Computed values

| Compound | Symmetry | Method | Result |
|---|---|---|---|
| monoclinic Sb2AsSe | Cm | r2SCAN+D4 | G-modulus 14 GPa; Young modulus 39 GPa |
| Hf6CoGa2 | P-62m | DFT (PBEsol) | compression modulus 129 GPa |
| NiPdTe | P21/m | DFT (r2SCAN) | net magnetic moment μ 0.00 μ_B/atom |
| PbLa3I3 | I4132 | r2SCAN+rVV10 | net magnetic moment μ 0.00 μ_B/atom |